At the DFT (r2SCAN) level, CrB-type YSi (Cmcm) shows a D<sub>calc</sub> of 4.47 g/cm³, an energy above the lowest-energy combination of other phases of -77 meV/atom, a cohesion energy of 5.29 eV atom⁻¹ and a D(E<sub>F</sub>) of 0.48 per eV per atom. In the lab, it shows a density of 4.53 g/cm³ (X-ray).
According to r²SCAN+rVV10 with HSE06 band edges, hexagonal WN(10-10) on an anti-K2NiF4-type Ca<sub>4</sub>Bi<sub>2</sub>O(001) substrate (remark: this method failed a lab check: a barrier's change between two metals on one substrate) has a Schottky barrier height for electrons of 1.62 eV and a Schottky barrier height for holes of -0.699 eV.
At the r²SCAN+rVV10 with HSE06 band edges level, TaN(11-20) [P-62m] on a cubic CuI(100) substrate (remark: this method failed a lab check: a barrier's change between two metals on one substrate) shows a Schottky barrier height for electrons of 1.96 eV and a Schottky barrier height for holes of 0.591 eV.
At the r²SCAN+rVV10 level, cubic Ir(110) grown on cubic BP(110) shows a shortest interatomic distance across the interface of 2.01 Å and a dipole-induced potential shift at the interface of -0.552 eV.
According to r²SCAN+rVV10 with HSE06 band edges, Fm-3m NaF(100) on Fm-3m Rb2O(110) has a valence band offset ΔE<sub>v</sub> (positive if lower in Rb<sub>2</sub>O) of -4.69 eV and a conduction band offset ΔE<sub>c</sub> (positive if lower in Rb<sub>2</sub>O) of 1.40 eV.
At the r²SCAN+rVV10 with HSE06 band edges level, the cubic GaAs(110)/cubic SiGe(110) interface shows a valence band offset ΔE<sub>v</sub> (positive if lower in SiGe) of -0.273 eV and a conduction band offset ΔE<sub>c</sub> (positive if lower in SiGe) of 0.0247 eV.
According to r²SCAN+rVV10, trigonal Sb<sub>2</sub>Te(0001) grown on β-BiF<sub>3</sub>(100) has a shortest interatomic distance across the interface of 3.06 Å and a dipole-induced potential shift at the interface of -0.653 eV.
At the r²SCAN+rVV10 with HSE06 band edges level, Fm-3m Al(110) on Fd-3m MgAl2O4(110) (remark: this method failed a lab check: a barrier's change between two metals on one substrate) shows a Schottky barrier height for electrons of 2.90 eV and a Schottky barrier height for holes of 4.37 eV.